Computed values

At the DFT-PBEsol level, Ga substituting for Si (6-fold site) in HfGe2Si3N8 (space group C2/m) (1 in 6) shows a substitution energy of 2.70 eV. At the r²SCAN+D3(BJ)-ATM level, the (001) surface plane of HfTiCu (space group #129) (film thickness 10.6 Å) shows a density of states within about 0.2 eV of the Fermi level of 1.229 states/eV per atom. According to vdW-DF3-opt2, a Pb dopant on a Sr site (PbSr) in SrAg2S2 (space group #164) (1 in every 9 substituted) has a substitution energy of 3.54 eV. According to r²SCAN+rVV10, Al substituting for Ti (15-fold site) in Ti2Nb4Co7 (space group R3m) (1 in 8) (remark: doubtful: it includes the strain energy of another functional's geometry) has a substitution energy of 0.02 eV. At the DFT-PBEsol level, MgTe (space group Fm-3m) shows an onset of strong absorption (10 per μm) of 2.458 eV, a reflectance at 589 nm of 33.37 %, a refractive index at 589 nm of 3.735, an extinction coefficient at 589 nm of 0.018, a refractive index at 193 nm of 1.112 and an extinction coefficient at 193 nm of 2.678. According to HISS, TiMnO4 (space group Cccm) has a calculated widest gap near the Fermi level of 3.850 eV, a calculated gap between filled and empty levels of 3.850 eV and a largest spin moment on one atom of 2.772 μB. At the BLYP level, CsCNSe (space group #62) shows a calculated band gap of 3.77 eV. According to DFT-HSE06, the (11-20) surface of Hf2InN (space group R3m) (6.4 Å film) has a calculated band gap of 0.00 eV. According to PET-OMat-S (machine-learned potential), Ca4PtAu (space group #123) has a bulk modulus of 39 GPa. According to DFT-HSE06, the (100) surface of Mg2Ga2Al3 (space group C2/m) (4.7 Å film) has a work function of 4.11 eV. At the DFT (LDA) level, Y3Sc3AsS5 (space group #8) shows a density of states within about 0.4 eV of the Fermi level of 0.483 states/eV per atom. At the r²SCAN+rVV10 level, neutral antisite Pb on the Te sublattice (PbTe) (next to 6 Pb) in MgPb3Se2Te2 (space group #160) (32 atoms per supercell) (remark: doubtful: the moment doesn't fit the electron count, so bands are partly filled on this k-mesh) shows a calculated widest gap near the Fermi level of 0.331 eV and a calculated gap between filled and empty levels of 0.000 eV. According to DFT-HSE06, the (100) surface of Hf2Nb3C2N3 (space group C2/m) (13.8 Å film) has a density of states within about 0.2 eV of the Fermi level of 0.337 states/eV per atom. According to r²SCAN+SOC, neutral antisite Ru on the Hf sublattice (RuHf) (14-fold site) in Hf6RuIn2 (space group #189) (27 atoms per supercell) has a density of states within about 0.4 eV of the Fermi level of 0.771 states/eV per atom. At the vdW-DF-cx level, BeTe (space group F-43m) shows a calculated widest gap near the Fermi level of 1.965 eV and a calculated gap between filled and empty levels of 1.965 eV. Experimentally, BeTe (F-43m) has a band gap of 2.8 eV (indirect). At the TM level, a neutral O vacancy (VO) in Sr2MoAlO6 (space group #225) (40 atoms per supercell, pure elements as reference) (remark: doubtful: it includes the strain energy of another functional's geometry) shows a defect formation energy of 5.68 eV. According to r²SCAN+rVV10, SrAuP (space group #198) has a calculated widest gap near the Fermi level of 0.773 eV and a calculated gap between filled and empty levels of 0.773 eV. At the DFT (LDA) level, the (100) surface of NbV6Mo2 (space group C2/m) (9.1 Å film) (remark: doubtful: it includes the strain energy of another functional's geometry) shows a surface energy of 3.12 J/m2. At the MS-B86bl level, a Co dopant on a Fe site (CoFe) in FeAl3Si2 (space group #60) (1 in every 4 substituted) shows a density of states within about 0.4 eV of the Fermi level of 0.242 states/eV per atom. According to SCAN+rVV10, a thin film exposing the (0001) face of TaNb2Co9 (with a thickness of about 12 Å, orientation given in the ordered crystal's own axes) has a net moment of 0.54 μB/atom. According to DFT-PBEsol, the (11-20) surface plane of Ba2Zn2SiSn (space group #187) (film thickness 6.7 Å) has a density of states within about 0.2 eV of the Fermi level of 0.672 states/eV per atom. At the DFT-r2SCAN level, MnSe (space group #119) shows a lattice constant a of 4.156 Å and a lattice constant c of 5.773 Å. At the DFT-r2SCAN level, Sb substituting for Te (site 1 of 3) in Mo2V2S5Te3 (space group P3m1) (1 in 9) shows a density of states within about 0.4 eV of the Fermi level of 0.344 states/eV per atom, a spin polarisation near the Fermi level of -7.54 %, a net spin moment of the cell of 5.976 μB and a largest spin moment on one atom of 1.125 μB. At the DFT-r2SCAN level, ordered Hg0.5Zn0.5S (space group #6) shows a lattice constant a of 6.914 Å, a lattice constant b of 3.977 Å and a lattice constant c of 9.882 Å.